According to r²SCAN, Bi6 Cr2 O15 [Ccc2] has an effective electron mass in the c direction of 2.1 m₀, an effective electron mass in the b direction of 12 m₀ and an electron effective mass along the a axis of 16 m₀.
At the r²SCAN level, Cr5 Ga1 [Cmmm] shows an effective electron mass in the b direction of 0.47 m₀, an effective electron mass in the c direction of 1.9 m₀ and an electron effective mass along the a axis of 2.2 m₀.
At the r²SCAN+rVV10 level, C<sub>11</sub>H<sub>9</sub>Cl<sub>2</sub>N<sub>3</sub>O<sub>5</sub> [P-1] shows a conduction-band effective mass at 5° from [01−1] of 12 m₀.
According to r²SCAN+rVV10, Br8 Cs1 Sr2 Y1 [P2/m] has a conduction-band effective mass at 22° from [101] of 4.1 m₀ and a conduction-band effective mass at 21° from [10−1] of 6.7 m₀.